First-principles data

[La(C6H5O7)(H2O)6](aq), tricapped trigonal prismatic, singlet, ligand bound by 3 carboxyl O, protonated at alcohol O; ligand, in any protonation state: citrate | ωB97M-V/SMD//B3LYP-D4 with no outer waters | min. Wiberg BO for La–O(carboxyl): 0.30 | La–O(ligand carboxyl) Wiberg bond order (max.): 0.33 | lowest La–OH2 Wiberg bond index: 0.21 | largest Wiberg index between lanthanum and any aqua ligand: 0.24